DFT results

At the DD-RSH-CAM level, interstitial Co in Al7BN8 (Cm) (an ordered alloy) (remark: a lower state may be missing; this method missed its lab check) shows a maximum stable charge state of 2 e and a lower end of the stable charge-state range of 0.00 e.
According to r2SCAN with HSE06 band edges, Li on Zn's site in MgZn7Se8 (F-43m) (an ordered alloy, on the 4b site with 4 Se neighbours at a mean 2.47 Å) (remark: this method missed its lab check) has a maximum stable charge state of 0.00 e and a lower end of the stable charge-state range of -1 e.
According to r2SCAN with HSE06 band edges, a gallium-for-titanium substitution in O6Pb2TiZr (#160) (remark: a charge may not be stable; a further charge may be stable; this method missed its lab check) has a maximum stable charge state of 1 e.
According to DD-RSH-CAM, an antimony-for-aluminum substitution in ordered In0.5Al0.5P (#115) has a maximum stable charge state of 2 e and a lower end of the stable charge-state range of -1 e.